DFT results

Q: What does HSE06+rVV10 on r2SCAN+rVV10 geometries give for one Ti atom on free-standing pristine monolayer 1H-WSe2, at 2% biaxial tension (remark: not checked against measurements; assumes that the spin changes freely; at its deepest site the atom has taken the place of one W, which it pushed off)?
A: The penetration barrier through the sheet from the most stable site is 2.02 eV.

Q: What does rev-vdW-DF2 on r2SCAN+rVV10 geometries give for single Ir atom on unsupported graphene with a six-carbon pore, one hexagon in size, whose 6 pore-edge atoms are substituted by O (remark: not checked against measurements; assumes that the spin changes freely; a lower state that displaces an atom of the sheet isn't counted)?
A: The penetration barrier through the sheet from the most stable site is 1.70 eV.

Q: What does HSE06+rVV10 on r2SCAN+rVV10 geometries give for one Nb atom on free-standing monolayer 1H-WSe2 with O in place of one Se of the upper face (remark: not checked against measurements; the highest hop lies on one face, not in the crossing; assumes that the spin changes freely; at its deepest site the atom has taken the place of one W, which it pushed off; a lower state that displaces an atom of the sheet isn't counted)?
A: The penetration barrier through the sheet from the most stable site is 2.02 eV.

Q: What does RPBE-D3(0) on r2SCAN+rVV10 geometries give for one C atom on free-standing graphene with a 55-77 Stone-Wales defect (remark: r2SCAN+rVV10 missed the one such barrier measured; bonds of the sheet break open; only between two bound sites, not for getting free; leaving the opening costs more; changing places with one of the sheet's atoms may be far easier; partly strain, at r2SCAN+rVV10's lattice constant)?
A: The barrier to pass through the sheet from its deepest site is 2.87 eV.